Simulation summary

LDA gives a neutral O vacancy defect (Vac_O) (4-fold site) in Na₄MoN₂O₂ (P1̄) (relative to the pure elements, supercell of 36 atoms) (remark: doubtful: it includes the strain energy of another functional's geometry) a formation energy of 5.26 eV. EAM (force field) predicts that Fe3PtPd2 (Pmmm) has a bulk modulus of 182 GPa. PET-OMat-S (machine-learned potential) gives the (101) facet of Y₃PdCu₂ (P4/mmm) (9.8-Å-thick slab) a surface energy of 1.10 J/m2. r2SCAN gives ordered Sn₀.₁₂₅Ge₀.₆₂₅Si₀.₂₅ (Pmm2) a lattice constant a of 4.046 Å, a lattice constant b of 8.089 Å and a lattice constant c of 5.726 Å. r2SCAN+SOC predicts that the (001) surface of La4Pd2Ag5 (P2/m) (8.9 Å film) (remark: doubtful: it includes the strain energy of another functional's geometry) has a surface energy of 1.05 J/m2. PET-MAD-S 1.6 (machine-learned potential) gives the (100) facet of HfTaGe (P4/nmm) (9.5-Å-thick slab) a surface energy of 2.39 J/m2. MVS predicts that Pt3Sb2 (Ibam) has a computed band gap of 0.00 eV. optB88-vdW gives BaSeS (Cc) (remark: doubtful) a hole mass (harmonic mean over directions) of 1.449 m_e. LDA predicts that B substituting for Si (B_Si) (site 3 of 5) in Sn₃Ge₄Si₅ (Pm) (1/10 substitution) (remark: doubtful: it includes the strain energy of another functional's geometry) has a substitution energy of 1.05 eV. r2SCAN gives Ge substituting for O (Ge_O) in rock-salt BaO (Fm3̄m) (1/27 substitution) (remark: doubtful) a largest spin moment on one atom of 1.034 μB. HSE06 gives neutral antisite Pd on the Si sublattice (Pd_Si) (next to 1 Ir, 4 Ni and 4 Pd) in IrPdNi₂Si₂ (P4mm) (relative to the pure elements, supercell of 24 atoms) (remark: doubtful: it includes the strain energy of another functional's geometry) a formation energy of 4.44 eV. MS-PBEl predicts that a neutral Zr vacancy defect (Vac_Zr) in Zr₃PtCu₂Al₃ (P31m) (relative to the pure elements, supercell of 27 atoms) (remark: doubtful: it includes the strain energy of another functional's geometry) has a formation energy of 3.92 eV.